Computed values

Calculations on the (101) facet of La2MnO4 (I4/mmm, no. 139) with r²SCAN (remark: perhaps lowered by a distortion) yield a surface energy of 0.70 J/m2.

Calculations on the (10-11) facet of Ga3P6N13 (R3m, no. 160) with r²SCAN (remark: may be polar) yield a surface energy of 1.87 J/m2.